First-principles data

VTiSi (space group F-43m, No. 216) was studied in r2SCAN meta-GGA (remark: doubtful), where its V/N equals 18.2 Å^3/atom.